{"formula": "gaseous BBr3(NCMe)", "case": "name: (acetonitrile)tribromoboron", "xc": "G0W0@ωB97X-D3(BJ)//ωB97X-D3(BJ)", "remark": "not checked against measurements", "binding energy of occupied level 10 (counted from the highest, with levels of like energy grouped) [eV]": 20.6, "binding energy of occupied level 11 (counted from the highest, with levels of like energy grouped) [eV]": 23.1, "binding energy of occupied level 12 (counted from the highest, with levels of like energy grouped) [eV]": 24.5, "binding energy of occupied level 13 (counted from the highest, with levels of like energy grouped) [eV]": 26.8, "binding energy of occupied level 14 (counted from the highest, with levels of like energy grouped) [eV]": 31.7}